Computed values

compound  system  theory  remark  result
atomic Si adsorbed on Si-terminated TaSi2(10-12) precovered with 7.9 Si per nm²  1.53 nm² cell  optB88-vdW//rev-vdW-DF2  the same calculation in rev-vdW-DF2 missed its lab check on clean surfaces  ΔEf [SiH₄(g)/H₂(g) reference] 0.13 eV; change in adsorption energy relative to the clean surface (positive = weaker binding) 0.38 eV
Hf on Si's site near the interface of monoclinic HfO2(001) on amorphous SiO2  1.6 Å into the amorphous SiO2 from interface 2, at a site bonded to 4 O, Fermi level at the VBM of monoclinic HfO2, against hcp Hf and Si  HISS  one site in one model; includes a wider rearrangement of the stack; its depth differs with its charge; a hybrid's energy for a metal is a doubtful reference; not checked against measurements  ΔEf, charge state +1 -0.04 eV
Ir(CH₂CH)(C₂H₄)(acac) adsorbate on Ir(100)  acac: acetylacetonate  optB88-vdW//rev-vdW-DF2  the same calculation in rev-vdW-DF2 missed its lab check  formation energy referenced to solid Ir and gas-phase CH₄, H₂O and H₂ 6.21 eV
atomic H coadsorbed with a pre-existing Cl adlayer (8.9 atoms nm⁻²) on Si-terminated Mo₃Si(110)  1.35 nm² cell  r²SCAN+rVV10//rev-vdW-DF2  the same calculation in rev-vdW-DF2 missed its lab check on clean surfaces  formation energy with H₂(g) as the reference state -0.38 eV; change in adsorption energy relative to the clean surface (positive = weaker binding) -0.24 eV